DFT results

[r2SCAN+rVV10] dimethylaluminum chloride (DMAC) adsorbed on F-terminated Si(111) with one F per outermost Si atom, molecular adsorption, coverage 0.87 nm⁻² (remark: an idealized termination; at best metastable, as a reacted form is lower in r2SCAN+rVV10): E_vac(after adsorption) − E_vac(before adsorption) = -0.01 eV